Computed values

monoclinic Ga₂Ge₂O₇ (P2₁/c, #14) by r²SCAN+rVV10 => formation enthalpy -1.91 eV per atom
GaAs (gallium arsenide) by HSE06 => formation enthalpy -0.45 eV per atom; vs lab value: formation enthalpy -71 kJ/mol, or -0.368 eV/atom (298 K)
tetragonal AgHf₄Pd (P4/mmm, #123) by r²SCAN => formation enthalpy -0.31 eV per atom
tetragonal In₅Se₈ (P4̄2m, #111) by r²SCAN => formation enthalpy -0.60 eV per atom
HfAg3 (Pmmn) by r²SCAN => formation enthalpy 0.03 eV per atom
HgSn2As2 (R-3m) by r²SCAN+rVV10 => formation enthalpy 0.02 eV per atom
hexagonal DyMgPd (P6̄2m, #189) by r²SCAN => formation enthalpy -0.70 eV per atom
tetragonal BaLa₂O₅Zn (I4/mcm, #140) by HSE06 => formation enthalpy -2.89 eV per atom
monoclinic InS₄Sb (P2/m, #10) by HSEsol => formation enthalpy -0.34 eV per atom
tetragonal InKSe₂ (I4̄2d, #122) by r²SCAN => formation enthalpy -1.08 eV per atom
monoclinic As₃SiTh₄ (P2/c, #13) by r²SCAN+rVV10 => formation enthalpy -1.41 eV per atom
tetragonal BeGe₂N₄Zn (I4̄, #82) by r²SCAN => formation enthalpy -0.51 eV per atom
rhombohedral Hf₅N₄ (R3̄m, #166) by r²SCAN => formation enthalpy -1.71 eV per atom
orthorhombic GeO₂ (germanium dioxide) (Fdd2, #43) by r²SCAN+rVV10 => formation enthalpy -1.69 eV per atom; vs lab value: GeO2 (quartz type, P3121): formation enthalpy -131.7 kcal/mol
FeAsS (P21/c) by r²SCAN => formation enthalpy -0.36 eV per atom
monoclinic C₃Cr₂Ta₂ (C2/m, #12) by PBEsol => formation enthalpy -0.47 eV per atom